First-principles data

[DFT-HSE06] monoclinic AlFrPo2 in C2/c: calculated electronic band gap = 2.14 eV